PET-MAD-S 1.6 (machine-learned potential) gives orthorhombic Cs4TlAs3 [Pmm2] (remark: without LO-TO splitting) a highest phonon wavenumber at q = 0 (without LO–TO splitting) of 184 cm^-1.
SevenNet-0 (machine-learned potential) predicts that MnAu3In [P21/m] (remark: without LO-TO splitting) has a highest phonon wavenumber at q = 0 (without LO–TO splitting) of 149 cm^-1.
GFN1-xTB (tight binding) predicts that tetragonal Rh8Au [I4/mmm] (remark: without LO-TO splitting) has a highest phonon wavenumber at q = 0 (without LO–TO splitting) of 167 cm^-1.
HSE06+D3(BJ) predicts that C2H2N2S2 [Pbca] (remark: without LO-TO splitting) has a highest phonon wavenumber at q = 0 (without LO–TO splitting) of 3214 cm^-1.
PET-OMat-S (machine-learned potential) predicts that rhombohedral Ge5S2Se2Te [R3m] (remark: without LO-TO splitting) has a highest phonon wavenumber at q = 0 (without LO–TO splitting) of 251 cm^-1.
PET-OMAD-S (machine-learned potential) predicts that rhombohedral Cd4SnSe2Te3 [R3m] (remark: without LO-TO splitting) has a highest phonon wavenumber at q = 0 (without LO–TO splitting) of 146 cm^-1.
MACE-MPA-0 (machine-learned potential) gives Hf2Cr3Fe [R-3m] (remark: without LO-TO splitting) a highest phonon wavenumber at q = 0 (without LO–TO splitting) of 323 cm^-1.
SevenNet-l3i5 (machine-learned potential) predicts that tetragonal ScTi2Mn3 [P4/mmm] (remark: without LO-TO splitting) has a highest phonon wavenumber at q = 0 (without LO–TO splitting) of 301 cm^-1.
PET-OMat-S (machine-learned potential) gives tetragonal Fe4CoPdNi2 [I4/mmm] (remark: without LO-TO splitting) a highest phonon wavenumber at q = 0 (without LO–TO splitting) of 271 cm^-1.
EAM (force field) gives tetragonal Ti2CoAl [I4/mmm] (remark: doubtful: it relaxed to a cell whose proportions differ from the given one's by over 8%; without LO-TO splitting) a highest phonon wavenumber at q = 0 (without LO–TO splitting) of 297 cm^-1.
HSE06 gives tetragonal LaCoZn6 [P4/mmm] (remark: not the ground state; without LO-TO splitting) a highest phonon wavenumber at q = 0 (without LO–TO splitting) of 222 cm^-1.
PET-MAD-S 1.6 (machine-learned potential) gives rhombohedral PtCu3Al3 [R3m] (remark: without LO-TO splitting) a highest phonon wavenumber at q = 0 (without LO–TO splitting) of 388 cm^-1.
PBEsol predicts that tetragonal ordered Hf0.5Ti0.5O2 [P-42_1m] ((001) plane strained biaxially by -1.6%) (remark: without LO-TO splitting) has a highest phonon wavenumber at q = 0 (without LO–TO splitting) of 832 cm^-1.
PET-MAD-S 1.6 (machine-learned potential) predicts that hexagonal Ba2Cu2PAs [P-6m2] (remark: without LO-TO splitting) has a highest phonon wavenumber at q = 0 (without LO–TO splitting) of 201 cm^-1.
MACE-MPA-0 (machine-learned potential) gives LuScSi [I4/mmm] (remark: without LO-TO splitting) a highest phonon wavenumber at q = 0 (without LO–TO splitting) of 264 cm^-1.
PBEsol gives Zr3AlO [Cmcm] (remark: without LO-TO splitting) a highest phonon wavenumber at q = 0 (without LO–TO splitting) of 440 cm^-1.
PET-OMAD-S (machine-learned potential) predicts that GeAs2S2Te2 [Imm2] (remark: without LO-TO splitting) has a highest phonon wavenumber at q = 0 (without LO–TO splitting) of 326 cm^-1.
LDA gives a two-dimensional structure of magnesium chloride (+1% in-plane biaxial strain) (remark: without LO-TO splitting) a highest phonon wavenumber at q = 0 (without LO–TO splitting) of 398 cm^-1.
PET-OMAD-S (machine-learned potential) gives monoclinic HgPbZn2Te4 [C2/m] (remark: without LO-TO splitting) a highest phonon wavenumber at q = 0 (without LO–TO splitting) of 129 cm^-1.
MACE-MPA-0 (machine-learned potential) gives trigonal Ta2Ti3C2N3 [P3m1] (remark: without LO-TO splitting) a highest phonon wavenumber at q = 0 (without LO–TO splitting) of 548 cm^-1.
PBEsol+D3 predicts that orthorhombic silver copper sulfide [Cmcm] ((001) plane strained biaxially by -2%) (remark: doubtful: it relaxed to a cell whose proportions differ from the given one's by over 8%; without LO-TO splitting) has a highest phonon wavenumber at q = 0 (without LO–TO splitting) of 377 cm^-1.
MACE-MPA-0 (machine-learned potential) gives LiB [P63/mmc] (on the lattice of RhB) (remark: without LO-TO splitting) a highest phonon wavenumber at q = 0 (without LO–TO splitting) of 576 cm^-1.
EAM (force field) gives tetragonal Ni5Pd [P4/mmm] (remark: without LO-TO splitting) a highest phonon wavenumber at q = 0 (without LO–TO splitting) of 302 cm^-1.
SevenNet-l3i5 (machine-learned potential) gives trigonal TaCr3Al2C2 [P3m1] (remark: without LO-TO splitting) a highest phonon wavenumber at q = 0 (without LO–TO splitting) of 633 cm^-1.